Crystal, Symmetry, Functional, Remark, Result
SrCa2, Pmmn, r2SCAN, -, number of electrons outside the atoms per formula unit 0.08
Fe3Rh4In, P4/mmm, r2SCAN, -, electronic density of states at the Fermi level N(E_F) 0.63 per eV per atom
KTlCaCl4, I4mm, r²SCAN+rVV10, -, hull distance 65 meV per atom; cohesion energy 3.70 eV per atom; volumetric mass density 3.24 g/cc; formation energy E_f calculated with spin–orbit coupling (SOC) -2.136 eV per atom
MgPt2Cu, P4/mmm, r2SCAN, -, ħω_p 6.42 eV; RMS Fermi velocity 7.52 ×10⁵ m/s; bulk resistivity × electron mean free path 9.63 ×10⁻¹⁶ Ω m²; lowest free-carrier plasma energy 6.10 eV; plasma frequency along the direction where it is highest 6.58 eV; product of bulk resistivity and mean free path (ρ_0λ) along the optimal axis 9.32 ×10⁻¹⁶ Ω m²
Ag3ZnIn8, Pm-3m, r2SCAN, -, bulk modulus K 53 GPa
Zr3Ti3CoAs2, P-62m, r2SCAN, "metallic, and in good metals electrons carry most of the heat", B/G 1.86; compressional wave velocity 6.07 km s⁻¹; v_t 3.40 km s⁻¹; average sound velocity 3.78 km s⁻¹; Debye temperature 434 K; minimum lattice thermal conductivity 1.1 W/(m K)
C13H10N2O4, P21, HSE06, -, calculated E_g 3.2 eV
MgHfIrZn, F-43m, r2SCAN, -, modulus of rigidity (G) 55.0 GPa; elastic modulus 146 GPa; Poisson's ratio (μ) 0.33; volumetric mass density 11.6 g/cc; bulk modulus (K) 145 GPa; universal anisotropy index (5G_V/G_R + K_V/K_R − 6) 1.6
AcMn2SnO6, P1, r²SCAN+U, -, minimum manganese–oxygen bond distance d_min 1.90 angstrom; minimum tin–oxygen bond distance d_min 2.03 angstrom; minimum actinium–oxygen bond distance d_min 2.43 angstrom
Ca2PbCoCl8, P2/m, HSE06, -, calculated smallest direct gap 3.87 eV; calculated electronic band gap E_g with SOC included 3.83 eV
YSbS, P4/nmm, r2SCAN, -, absorptive part of the interband relative permittivity at 3 eV 6.3; absorptive part of the interband relative permittivity at 5 eV 8.8
MgCo, P4/nmm, r2SCAN, -, magnetic moment 0.9 Bohr magnetons per atom